First-principles data

According to mBJ, Ag4In4S6TeSe (space group P1) has an electron effective mass of 0.20 m_e.
At the DFT (LDA) level, trigonal CaAg2C2O6 (space group P-3, no. 147) shows an electron effective mass of 0.69 m_e.
At the EV93 level, tetragonal Ba4ZnO5 (space group I4, no. 79) shows an electron effective mass of 0.49 m_e.
According to TM, tetragonal MgHgGe2P4 (space group I-4, no. 82) (uniaxially strained by +2.4% along [001], zero transverse strain) has an electron effective mass of 0.12 m_e.
At the GLLB-SC level, monoclinic Ga6PAs5 (space group C2, no. 5) (uniaxially strained by +3% along [100], zero transverse strain) shows an electron effective mass of 0.04 m_e.
According to DFT (r2SCAN), tetragonal Ga2Se2Te (space group I4_1md, no. 109) ((100) biaxial strain, ε = -1%) (remark: doubtful) has an electron effective mass of 0.39 m_e.
According to DFT (r2SCAN), monoclinic Cs2CaCd2Te4 (space group C2/m, no. 12) has an electron effective mass of 0.42 m_e.
According to DFT-PBEsol, trigonal KScSe2 (space group P3m1, no. 156) (remark: doubtful) has an electron effective mass of 0.96 m_e.
At the DFT (r2SCAN) level, trigonal Sc2GaF9 (space group P-3m1, no. 164) (under uniaxial strain of -1.2% in the [0001] direction) (remark: doubtful: two programs disagree under PBEsol) shows an electron effective mass of 4.37 m_e.
According to optB86b-vdW, BI3 (space group P63/m) (at 8 GPa) has an electron effective mass of 0.62 m_e.
According to DFT-PBEsol, monoclinic LiIn2Te3I (space group Cm, no. 8) has an electron effective mass of 0.20 m_e.
At the hybrid DFT (HSE06) level, Cd3Zn2STe4 (space group R3m) shows an electron effective mass of 0.14 m_e.